Computed values

compound	space group	case	method	result
Ag1 Cu6(110) slab	No. 71	t_film = 4.2 Å	EAM (force field)	surface energy 1.4 J/m2
C1 Li1 N1(110) slab	No. 62	t_film = 10.1 Å	LAK	electron affinity 1.9 eV
MnFe6Al5	Cmmm	-	DFT (PBEsol)	formation energy -0.3 eV/atom
Mg6Pt5Ag	-	(001) film, about 14 Å thick ({101} on the underlying tetragonal axes), with Zn for the outermost Mg	DFT (PBEsol)	mean distance to the nearest neighbour 2.683 Å; height between the outermost atoms 11.37 Å; distance from a replaced site to the nearest atom of the rest of the film 2.688 Å
BaZnPb	P63/mmc	Cd substituting for Zn, 1 in 8	HSE06 hybrid DFT	theoretical gap between filled and empty levels 0.000 eV
I1 O2 Pb1 Sb1	-	thin (110)-oriented layer, thickness t ≈ 11 Å (ordered-cell indices)	HISS	theoretical band gap 3.6 eV
Ag4 Pd1 Zn5(101) slab	No. 123	t_film = 9.1 Å	r2SCAN meta-GGA	density of states within about 0.2 eV of the Fermi level 0.303 states/eV per atom
K1 O6 Ru2 Sc1(100) slab	No. 44	t_film = 8.4 Å	r2SCAN meta-GGA	mean distance to the nearest neighbour 2.016 Å; distance between the film's outermost nuclei 7.859 Å; shortest distance between two atoms 1.882 Å